Within r²SCAN, a neutral Sr vacancy in SrRuFeGe2 (space group I-4m2) (25-atom cell) is found to have an average outward movement of the atoms coordinating the defect site of -0.018 Å and a maximum atomic displacement in the host lattice of 0.064 Å.